Simulation summary

## AgKBrI (R3m, rhombohedral), at 0.5 GPa
LDA results
average volume per atom: 28.8 Å³ per atom